DFT results

Q: What does HSEsol give for Nb₄AlC₂ (R3̄m, No. 166)?
A: The computed band gap E_g is 0.00 eV.

Q: What does GGA-PBEsol give for TiFeIrZn (F4̄3m, No. 216) (all spins aligned parallel)?
A: The volume is 13.1 Å3/atom.

Q: What does r²SCAN give for Y₂ScGaN₄ (Cmmm, No. 65) (remark: without LO-TO splitting)?
A: The highest-frequency Γ mode without LO–TO splitting is 654 cm^-1.

Task: estimate the PBE0 result for Si₂HCl₅ (P2₁/c, No. 14) (uniaxial strain ∥ [001]: +1.2%).
Answer: computed E_g^dir 6.922 eV

Task: estimate the rev-vdW-DF2 result for C₅N₄ (R3c, No. 161).
Answer: optical transition energy (median) 7.928 eV

Task: estimate the r2SCAN+D3(BJ) result for SnSSe (C2/m, No. 12).
Answer: volume 24.7 Å3/atom

Q: What does PET-MAD-S 1.6 (machine-learned potential) give for LiAgSn2Te2F2 (P-4m2)?
A: The lowest optical-branch frequency at the BZ center (negative for an imaginary mode) is -96.99 cm^-1.

Q: What does GGA-PBEsol give for Pd₄Cu₃Ga (I4/mmm, No. 139)?
A: The density of states N(E) averaged over approximately E_F ± 0.2 eV is 0.251 states/eV per atom.

Task: estimate the revPBE0 result for GeGaBiSe (P3m1, No. 156).
Answer: computed E_g^dir 1.146 eV

Task: estimate the r²SCAN result for ScS4 (P4/mcc).
Answer: C44 21.59 GPa, ν_VRH 0.232, longitudinal wave velocity of the polycrystalline aggregate 5.912 km s⁻¹, transverse sound velocity v_t of the polycrystalline aggregate 3.491 km s⁻¹ and θ_D from elastic constants 422.7 K

Q: What does HSE06 give for TbPtBi (F-43m) (on the lattice of TbPtSb)?
A: The computed band gap E_g is 0.00 eV.

Q: What does GFN1-xTB (tight binding) give for Ga4N3P (R3m) (at 8 GPa)?
A: The volume is 14.3 Å3/atom.